Calculated properties

Task: estimate the Meep, on r2SCAN result for N2 Ti1 Zr1 in R-3m, #166.
Answer: photomask dense-line image contrast 98.7 % and mask-induced best-focus difference between two pitches 6.5 nm

Task: estimate the Meep, on r2SCAN result for Ga1 Hf1 Ru1 in P-62m, #189.
Answer: photomask dense-line image contrast 95.3 % and mask-induced best-focus difference between two pitches 6.6 nm

Q: What does Meep, on r2SCAN give for S2 Sc1 Y1 in R-3m, #166?
A: The photomask dense-line image contrast is 99.2 % and the mask-induced best-focus difference between two pitches is 7.0 nm.

Q: What does Meep, on r2SCAN give for Re3 W1 in P-6m2, #187?
A: The photomask dense-line image contrast is 90.9 % and the mask-induced best-focus difference between two pitches is 10.2 nm.

Q: What does Meep, on r2SCAN give for Co2 Ga3 Tm1 in Cmcm, #63?
A: The photomask dense-line image contrast is 93.4 % and the mask-induced best-focus difference between two pitches is 8.3 nm.

Task: estimate the Meep, on r2SCAN result for Au1 Ge1 Y1 in P6$_3$mc, #186.
Answer: photomask dense-line image contrast 93.9 % and mask-induced best-focus difference between two pitches 9.4 nm

Q: What does Meep, on r2SCAN give for hcp Pr?
A: The photomask dense-line image contrast is 95.2 % and the mask-induced best-focus difference between two pitches is 17.7 nm.

Task: estimate the Meep, on r2SCAN result for τ-MnAl.
Answer: photomask dense-line image contrast 93.8 % and mask-induced best-focus difference between two pitches 8.1 nm

Q: What does Meep, on r2SCAN give for Ti1 W2 in Fmmm, #69?
A: The photomask dense-line image contrast is 90.2 % and the mask-induced best-focus difference between two pitches is 12.0 nm.

Task: estimate the Meep, on r2SCAN with the gap of HSE06 result for Ca3Cu2O5 in Immm.
Answer: photomask dense-line image contrast 100 % and mask-induced best-focus difference between two pitches 15.6 nm

Q: What does Meep, on r2SCAN+rVV10 give for Bi1 In1 Sn1 in I4mm, #107?
A: The photomask dense-line image contrast is 94.6 % and the mask-induced best-focus difference between two pitches is 20.0 nm.

Task: estimate the Meep, on r2SCAN result for post-spinel NaRu$_2$O$_4$.
Answer: photomask dense-line image contrast 99.8 % and mask-induced best-focus difference between two pitches 11.5 nm

Task: estimate the Meep, on r2SCAN result for Tb2CoGa8 in P4/mmm.
Answer: photomask dense-line image contrast 92.0 % and mask-induced best-focus difference between two pitches 11.3 nm

Task: estimate the Meep, on r2SCAN+rVV10 result for La4 O1 in Pm-3m, #221.
Answer: photomask dense-line image contrast 95.3 % and mask-induced best-focus difference between two pitches 17.2 nm

Q: What does Meep, on r2SCAN give for Li2 N6 Nb1 Ti3 in C2/m, #12?
A: The photomask dense-line image contrast is 97.2 % and the mask-induced best-focus difference between two pitches is 5.2 nm.

Q: What does Meep, on r2SCAN with the gap of HSE06 give for BSb in F-43m?
A: The photomask dense-line image contrast is 92.3 % and the mask-induced best-focus difference between two pitches is 6.5 nm.

Q: What does Meep, on r2SCAN+rVV10 give for Bi2 La1 Mg2 in P-3m1, #164?
A: The photomask dense-line image contrast is 92.9 % and the mask-induced best-focus difference between two pitches is 16.3 nm.

Q: What does Meep, on r2SCAN give for Au2 Y1 Zn9 in I4$_1$/amd, #141?
A: The photomask dense-line image contrast is 94.0 % and the mask-induced best-focus difference between two pitches is 17.5 nm.

Task: estimate the Meep, on r2SCAN result for Co8 Hf3 Mn1 in R3m, #160.
Answer: photomask dense-line image contrast 92.9 % and mask-induced best-focus difference between two pitches 9.7 nm

Q: What does Meep, on r2SCAN give for Ru3 Si1 V2 in P-3m1, #164?
A: The photomask dense-line image contrast is 91.4 % and the mask-induced best-focus difference between two pitches is 11.2 nm.

Q: What does Meep, on r2SCAN give for C15 LaMg$_2$?
A: The photomask dense-line image contrast is 95.4 % and the mask-induced best-focus difference between two pitches is 20.8 nm.

Task: estimate the Meep, on r2SCAN result for In6 La1 Pd3 in Pmmn, #59.
Answer: photomask dense-line image contrast 93.3 % and mask-induced best-focus difference between two pitches 12.9 nm

Q: What does Meep, on r2SCAN give for Al2 Ge3 Ho2 in C2/m, #12?
A: The photomask dense-line image contrast is 91.4 % and the mask-induced best-focus difference between two pitches is 13.1 nm.

Task: estimate the Meep, on r2SCAN result for YSc4Se6 in Cmcm.
Answer: photomask dense-line image contrast 96.6 % and mask-induced best-focus difference between two pitches 6.1 nm